LaPd3Si [P4mm, #99] by vdW-DF3-opt1 => calculated bandgap 0.00 eV
InHf2Ti [P4/mmm, #123] by r²SCAN => ρ_calc 10.37 g/cm3, nearest-neighbor distance averaged over all atoms 3.021 Å, lattice parameter a 3.047 Å, lattice parameter c 8.965 Å, In-site bond length averaged over the 12 nearest neighbours 3.155 Å
Zr2SnAsTe2 [P-4m2, #115] by rVV10 => average DOS within approximately ±0.2 eV of the Fermi level 0.413 states/eV per atom, G_H 36.46 GPa, polycrystalline Young's modulus (Hill) 95.01 GPa, elastic stiffness coefficient c11 111.3 GPa, elastic stiffness coefficient c12 73.65 GPa, elastic stiffness coefficient c13 58.73 GPa
Sc2S3 [R-3c, #167], +0.8% biaxial strain in the (11-20) plane by HSE => calculated bandgap 2.60 eV [experiment: unstrained Sc2S3 (Fddd): band gap = 2.8 eV]
BaTiAs2 [P63/mmc], +3.6% biaxial strain in the (0001) plane, other dimensions held by GGA-PBEsol => average DOS within approximately ±0.2 eV of the Fermi level 0.324 states/eV per atom, E_strained − E_unstrained 24.31 meV/atom, mean biaxial stress (tension positive) 4.288 GPa
Nb2TaMo3 [P2/m] by LDA (remark: doubtful: it includes the strain energy of another functional's geometry) => ΔH_f -0.08 eV/atom
RuPt [Pmma, #51] by r2SCAN+rVV10 => average DOS within approximately ±0.4 eV of the Fermi level 1.425 states/eV per atom
KZrO3 [C2/m, #12] by HSEsol+SOC => electron effective mass m* 0.99 mₑ